| Compound | Space group | System | Theory | Remark | Result |
|---|---|---|---|---|---|
| W | Im-3m | Si on W's site at the 1/2⟨111⟩ edge dislocation, Burgers vector 1/2⟨111⟩, line along ⟨112⟩, glide plane (110), one defect per 7.7 Å of line | r2SCAN on PBEsol geometries | this method missed its lab check | binding energy to the dislocation (positive = attractive) 1.55 eV |
| Ti2AlC | P63/mmc | interstitial B, most stable site, B next to 3 Al | r²SCAN | - | energy quantum of the softest of the three localised boron vibrations with the host held fixed 14 meV; second-lowest of the three local vibrational mode energies of B (host atoms fixed) 65 meV; vibrational quantum hν of B in a rigid host (stiffest of three modes) 65 meV |
| cubic diamond (C) | - | Ar interstitial defect (Ar(i)) | G0W0 from r2SCAN + r2SCAN relaxation energies | the carriers may be the host's own; a lower state may be missing; the host's gap may be too narrow; not converged with the cell's size; not checked against measurements | (+1/0) charge transition level above the VBM 1.73 eV |
| substrate-free ZrO2 film with a thickness of 6 cation layers, cut parallel to the (100) plane of the polar Pca21 crystal | - | polar axis c, 1×2 cell, bare, doped with 1 Si for Zr per 51 Å² cell, dopants in the middle layers | LDA on r2SCAN+rVV10 geometries | not checked against measurements; includes the doped film's leaving its phase | ΔE_sol (reactant α-cristobalite, product m-ZrO2) 0.022 eV per Si; absolute value of the change in the vacuum potential jump on dopant incorporation 0.03 eV |
| amorphous mixed oxide of indium, gallium and zinc in the atomic proportions 2:1:3 | - | H atom (neighbours Zn at 1.77 Å (which has 4 O), In at 1.95 Å (5 O), In at 2.29 Å (5 O); nearest O at 2.77 and 2.81 Å) at an O vacancy holding one H (charge +1; as H on metal; the missing O was bonded to 2 In and 1 Zn; nearest metals Zn at 1.8 Å, In at 2.0 Å, In at 2.3 Å, In at 3.3 Å and Zn at 3.5 Å) | r²SCAN | such values missed their lab check, which had only other elements; a learned potential made the glass | quadrupolar coupling C_Q(²H) -0.036 MHz; asymmetry parameter of the nuclear quadrupole interaction 0.73 |
| cyclo[C(CH2CH3)(SiCl3)CHCHCHCH](ads) → cyclo[C(CH2CH3)(SiCl2)CHCHCHCH](ads) + Cl(ads) on the Ni-terminated (100) surface of δ-Ni2Si, indexed with b < a < c | - | - | RPBE//rev-vdW-DF2 | not checked against measurements | reaction energy with each species adsorbed separately -0.88 eV |
| amorphous InGaZnO4 | - | Zn atom (bonded to 5 O; 3.06 Å from the defect) at an O vacancy holding one H (charge +1; as H on metal; the missing O was bonded to 1 In and 2 Zn; nearest metals Zn at 2.0 Å, In at 2.1 Å, Zn at 2.3 Å, Ga at 2.8 Å and Ga at 3.0 Å) | r²SCAN | not checked against measurements; a learned potential made the glass; without the cell's charged background, about 0.2 eV higher per unit of positive charge; with the core hole its sign may differ | initial-state ΔBE(Zn 1s) vs. the Zn mean in the defect-free film 0.08 eV; Zn 1s binding energy shift in the initial-state approximation, relative to the same atom without the defect 0.04 eV |
| gas-phase DEA channel Ir(CO)(PH3) + e⁻ → Ir(PH3)⁻ + CO | - | - | PBE0-D3(BJ)//ωB97X-D3(BJ) | not checked against measurements; a ground state's spin is unsure | thermodynamic threshold energy at 0 K 1.90 eV |
| gas-phase dipolar dissociation e⁻ + Ru(CO) → CO⁺ + Ru⁻ + e⁻ | - | - | ωB97M-V//ωB97X-D3(BJ) | not checked against measurements; an atom's spin-orbit lowering may be too small | thermodynamic threshold energy at 0 K 15.17 eV |
| gas-phase dissociative electron attachment e⁻ + SiBr(OMe)3 → SiBr(OMe)2⁻ + OCH3 | - | - | PBE0-D3(BJ)//ωB97X-D3(BJ) | not checked against measurements | thermodynamic threshold energy at 0 K 2.81 eV |
| interstitial O2 in a-InGaZnO with In:Ga:Zn = 1:3:2 | - | charge state 0, triplet O2, neither O atom bonded to a metal | r²SCAN | a learned potential made the glass | bond length d(O-O) 1.207 Å; highest harmonic frequency from a partial Hessian of the defect atoms only 1561 cm^-1; average Bader effective charge of the O in question -0.05 e |
| bare Cu(111) surface | - | RuO4 adsorbed on a full inhibitor layer of butylphosphonic acid (bound by BuPO3H2 → PC4H10O3* + ½ H2; 5.4 per nm²), 1.48 nm² supercell | transition-state theory on r2SCAN+rVV10 | not checked against measurements; the adsorbed precursor is ionized, so this holds only at about one per cell; with estimated vibrations | Arrhenius Ea for molecular desorption at 250 °C 0.58 eV; base-10 logarithm of the Arrhenius A factor for non-dissociative desorption in s⁻¹ at 250 °C 15.4; log10 of the molecular desorption rate constant in s⁻¹ at 150 °C 8.5; log10 of the molecular desorption rate constant in s⁻¹ at 250 °C 9.8; log10 of the molecular desorption rate constant in s⁻¹ at 350 °C 10.7 |
| a-Si3N4 with 4.3 NH2/nm² and 4.3 NH/nm² | - | intact adsorbed NH3, adsorbate coverage of 0.86 per nm² | r2SCAN on r2SCAN+rVV10 geometries | one small patch, and a learned potential made the glass; the surface is metastable, as it has a lower form | ΔVL on adsorption with respect to the adsorbate-free substrate -0.37 eV |
| interstitial oxygen in amorphous indium gallium zinc oxide (In:Ga:Zn = 4:1:1) | - | charge state -1, bonded neighbors of O: In (2.18 Å), In (2.21 Å), Zn (2.29 Å) | r²SCAN | a learned potential made the glass | net atomic charge of that O from Bader analysis -0.94 e |
| W5Si3 | I4/mcm | Si vacancy, the 8h Si site | r2SCAN + defect scattering theory | not checked against measurements; spin-orbit coupling would change it | direction-averaged residual resistivity per atomic percent in the dilute limit 25.6 μΩ cm per at.%; specific residual resistivity along the a axis (dilute limit) 26.3 μΩ cm per at.%; dilute-limit defect resistivity per at.% for current along c 24.2 μΩ cm per at.% |
| monoclinic ZrO2(-111), hydroxylated (4.5 bridging OH per nm²) | - | tetrakis(dimethylamido)hafnium adsorbed on a full inhibitor layer of butanethiol (bound by BuSH + OH* → C4H9S* + H2O; 3.0 per nm²), less one molecule per cell,, 1.33 nm² supercell | r2SCAN+rVV10 | - | closest approach of the molecule's N to any surface Zr atom 2.47 Å; closest Hf···S contact, Hf of the molecule to S of an inhibitor 2.60 Å; precursor Hf height above the top non-hydrogen atom of the undisturbed layer -1.7 Å; net Bader charge on the adsorbed molecule 0.02 e |